First-principles data

Task: estimate the PBE result for CsCrP2Se7 (C2).
Answer: d<sub>min</sub>(Cr–first shell) 2.538 Å and maximum distance from Cr to its first-shell neighbors 2.561 Å

Task: estimate the PBE result for CrMn<sub>3</sub>O<sub>8</sub> (C2/m).
Answer: d<sub>min</sub>(Cr–first shell) 1.901 Å and maximum distance from Cr to its first-shell neighbors 1.903 Å

Q: What does PBE give for AlCrFeSb (P2<sub>1</sub>)?
A: The d<sub>min</sub>(Cr–first shell) is 2.602 Å and the maximum distance from Cr to its first-shell neighbors is 3.119 Å.

Q: What does LDA give for CrMnV2O8 (C2/m)?
A: The d<sub>min</sub>(Cr–first shell) is 1.886 Å and the maximum distance from Cr to its first-shell neighbors is 1.945 Å.

Task: estimate the PBEsol result for CrFe<sub>4</sub> (C2/m).
Answer: d<sub>min</sub>(Cr–first shell) 2.419 Å and maximum distance from Cr to its first-shell neighbors 2.423 Å